First-principles data

The Al_{i} defect in MgO [Fm-3m, no. 225] (most stable configuration on the diffusion path) was studied in PBEsol (remark: not checked against measurements), where its lowest principal value of the elastic dipole (positive if it expands the crystal) (charge +1, Fermi level at the valence band top) equals 23.6 eV, its middle principal value of the elastic dipole (positive if it expands the crystal) (charge +1, Fermi level at the valence band top) equals 23.6 eV and its highest principal value of the elastic dipole (positive if it expands the crystal) (charge +1, Fermi level at the valence band top) equals 40.7 eV.